Simulation summary

Q: What does SevenNet-l3i5 (machine-learned potential) give for rutile-type zirconium(IV) oxide(001) surface (space group P42/mnm, no. 136) (8.1-Å-thick slab)?
A: The γ_surf is 1.70 J/m^2.
When ZrO2 (phase not stated) is measured, the mean surface energy is 0.6 J/m².